Simulation summary

## Cu3Ga2Mg (P63/mmc), (10-10) surface, 3.6 Å film
r2SCAN+rVV10 results
calculated bandgap energy: 0.00 eV

## CaCl2-type platinum dioxide, (110) surface, 6.4 Å film
HSE06 results
EA: 6.83 eV